Relaxed structures from a DFT study of these cases:
- bis(ethylbenzene)molybdenum adsorbed on bare C54-TiSi2(001)
- the reaction Mo(PhEt)2 → C16H19Mo* + H* (by C-H scission; Mo(PhEt)2 = bis(ethylbenzene)molybdenum) on bare C54-TiSi2(001)

They can include metastable forms and reference structures, such as a clean host or a free molecule. Learned potentials proposed many of the starting structures, and made any amorphous part.

A slab (C16H20MoSi64Ti32), relaxed in r2SCAN+rVV10 with the first 48 atoms held:
133
Lattice="12.5473 0 0 -1.763 12.492 0 0 0 30" pbc="T T F"
Si 4.962 0.254 6
Ti 2.242 0.781 6
Si 12.07 1.307 6
Si 9.447 1.816 6
Ti 6.727 2.342 6
Si 4.008 2.869 6
Si 1.384 3.377 6
Ti 11.212 3.904 6
Si 8.493 4.43 6
Si 5.869 4.939 6
Ti 3.15 5.465 6
Si 0.43 5.992 6
Si 10.354 6.5 6
Ti 7.634 7.027 6
Si 4.915 7.553 6
Si 2.292 8.062 6
Ti -0.428 8.588 6
Si 9.4 9.115 6
Si 6.776 9.623 6
Ti 4.057 10.15 6
Si 1.338 10.676 6
Si -1.286 11.184 6
Ti 8.542 11.711 6
Si 5.822 12.238 6
Ti 0 0 8.127
Si 9.828 0.527 8.127
Si 7.204 1.035 8.127
Ti 4.485 1.562 8.127
Si 1.765 2.088 8.127
Si 11.689 2.596 8.127
Ti 8.97 3.123 8.127
Si 6.25 3.65 8.127
Si 3.627 4.158 8.127
Ti 0.907 4.684 8.127
Si 10.735 5.211 8.127
Si 8.112 5.719 8.127
Ti 5.392 6.246 8.127
Si 2.673 6.773 8.127
Si 0.049 7.281 8.127
Ti 9.877 7.808 8.127
Si 7.158 8.334 8.127
Si 4.534 8.842 8.127
Ti 1.815 9.369 8.127
Si -0.905 9.896 8.127
Si 9.019 10.404 8.127
Ti 6.299 10.931 8.127
Si 3.58 11.457 8.127
Si 0.956 11.965 8.127
Si 9.874 4.197 10.241
Ti -0.882 6.248 10.237
Si 6.307 7.314 10.245
Si 0.895 8.314 10.243
Ti 8.079 9.353 10.227
Si 9.894 11.373 10.219
Ti 6.291 0.005 10.257
Si 3.529 0.58 10.338
Ti 10.746 1.553 10.338
Si 8.072 2.067 10.259
Si 5.446 2.57 10.261
Ti 2.708 3.12 10.298
Si -0.02 3.672 10.344
Ti 7.182 4.695 10.324
Si 4.476 5.207 10.252
Si 1.845 5.698 10.265
Si 8.934 6.82 10.281
Ti 3.597 7.818 10.324
Si 10.817 8.79 10.281
Si 5.339 9.931 10.268
Si 2.724 10.452 10.273
Ti 0.022 10.932 10.322
Si 7.229 11.91 10.294
Si 0.93 1.036 10.358
Si 10.318 3.133 12.326
Si 0.494 9.435 12.32
Si 9.36 12.389 12.281
Ti 8.572 0.75 12.397
Si 5.806 1.342 12.367
Si 7.757 3.211 12.376
Ti 5.078 3.926 12.359
Si 2.266 4.515 12.364
Ti 9.343 5.509 12.386
Si 6.681 6.207 12.375
Si 4.163 6.358 12.376
Ti 1.426 7.022 12.385
Si 11.225 7.462 12.431
Si 8.467 8.13 12.422
Ti 5.762 8.622 12.382
Si 3.077 9.304 12.386
Ti 10.331 10.048 12.396
Si 5.027 11.206 12.39
Ti 0.497 2.397 12.54
Si -0.443 5.117 12.489
Si 7.635 10.495 12.473
Ti 2.208 11.756 12.464
Si -0.611 12.21 12.49
Si 3.309 1.949 12.592
H 12.006 1.274 13.913
H 1.202 3.37 14.042
H 9.525 1.549 14.323
H 3 11.464 14.387
Mo 2.144 0.775 14.519
H 10.685 10.514 14.823
C -0.023 1.589 14.852
C 0.938 2.674 14.899
C 2.175 11.966 14.933
H 8.536 0.165 14.962
H 0.922 10.195 14.959
C 9.255 0.957 15.215
H 5.095 1.297 15.24
H 9.097 12.023 15.228
C 1.057 11.185 15.374
C 4.213 0.745 15.541
H -0.954 9.135 15.482
C 10.913 9.948 15.741
C 10.523 0.37 15.843
H 8.757 1.667 15.879
C 11.634 1.379 15.977
C 0.989 3.475 16.094
H 1.662 4.327 16.106
H 9.985 9.504 16.103
C 0.145 11.699 16.3
C 3.331 1.243 16.502
C 2.156 0.516 16.814
C -1.045 10.908 16.768
H 8.509 12.459 16.829
H 3.488 2.221 16.935
C 11.775 2.145 17.097
H 10.74 11.613 17.107
C 0.19 3.201 17.158
H 1.421 0.963 17.469
H -0.747 10.34 17.659
H 11.115 1.977 17.943
H 0.246 3.816 18.05
